When Cr_Sn in chalcopyrite-type ZnSnP2 (1 in 8) is calculated with PBEsol+DMFT, the largest lasting moment of a d shell in the paramagnet is 2.552 μB and the largest instantaneous moment of a d shell is 2.954 μB. When the (110) surface of Ga2 Rh1 Sc3 (P4/mmm) (7.0 Å film) is calculated with PBEsol+DMFT, the largest lasting moment of a d shell in the paramagnet is 0.034 μB, the largest instantaneous moment of a d shell is 1.220 μB and the mass enhancement of the quasiparticles is 1.007. When Rh4 Sc1 (I4/m) is calculated with PBEsol+DMFT, the largest lasting moment of a d shell in the paramagnet is 0.108 μB, the largest instantaneous moment of a d shell is 1.267 μB and the mass enhancement of the quasiparticles is 1.197. We ran PBEsol+DMFT on Cu1 O6 Sn2 Zn1 (R3) and found that its largest lasting moment of a d shell in the paramagnet is 0.932 μB and its largest instantaneous moment of a d shell is 0.970 μB. When Al2 Ni1 Ru2 Ti1 (P4mm) is calculated with PBEsol+DMFT, the largest lasting moment of a d shell in the paramagnet is 0.056 μB, the largest instantaneous moment of a d shell is 1.558 μB and the mass enhancement of the quasiparticles is 1.139. We ran PBEsol+DMFT on Ga2 Mn2 Sn1 (P-3m1) and found that its largest lasting moment of a d shell in the paramagnet is 2.770 μB and its largest instantaneous moment of a d shell is 3.115 μB. We ran PBEsol+DMFT on Ni5AlAs (P4/mmm) and found that its largest lasting moment of a d shell in the paramagnet is 0.039 μB, its largest instantaneous moment of a d shell is 0.990 μB and its mass enhancement of the quasiparticles is 1.346. When N_S in Cu1 Mn2 S4 (Fd-3m) (12.5% N) is calculated with PBEsol+DMFT, the largest lasting moment of a d shell in the paramagnet is 2.763 μB and the largest instantaneous moment of a d shell is 3.088 μB. We ran PBEsol+DMFT on Br6 K2 Ru1 (C2/m) and found that its largest lasting moment of a d shell in the paramagnet is 1.757 μB and its largest instantaneous moment of a d shell is 2.148 μB. When B1 Co3 (Pnma) is calculated with PBEsol+DMFT, the largest lasting moment of a d shell in the paramagnet is 0.542 μB, the largest instantaneous moment of a d shell is 1.528 μB and the mass enhancement of the quasiparticles is 1.878. When Ti_Nb (site 2 of 2) in Mn1 Nb2 S4 Se2 (P3m1) (1 in 8) is calculated with PBEsol+DMFT (remark: not the ground state), the largest lasting moment of a d shell in the paramagnet is 2.870 μB and the largest instantaneous moment of a d shell is 3.180 μB. We ran PBEsol+DMFT on Mg2 Ni1 O4 (Imma) and found that its largest lasting moment of a d shell in the paramagnet is 0.000 μB and its largest instantaneous moment of a d shell is 1.177 μB. We ran PBEsol+DMFT on the (110) surface of Ir2 Ta1 Ti1 (P4/mmm) (4.1 Å film) and found that its largest lasting moment of a d shell in the paramagnet is 0.081 μB, its largest instantaneous moment of a d shell is 1.552 μB and its mass enhancement of the quasiparticles is 1.042. When the (110) surface of Heusler MnRu2Ga (Fm-3m) (8.4 Å film) is calculated with PBEsol+DMFT (remark: not the ground state), the largest lasting moment of a d shell in the paramagnet is 3.602 μB and the largest instantaneous moment of a d shell is 3.768 μB. When Mo1 Nb1 Se1 Te3 (P3m1) is calculated with PBEsol+DMFT, the largest lasting moment of a d shell in the paramagnet is 0.291 μB and the largest instantaneous moment of a d shell is 1.789 μB. We ran PBEsol+DMFT on the (001) surface of As1 Ti2 (I4/mmm) (7.0 Å film) and found that its largest lasting moment of a d shell in the paramagnet is 0.512 μB, its largest instantaneous moment of a d shell is 1.730 μB and its mass enhancement of the quasiparticles is 1.476.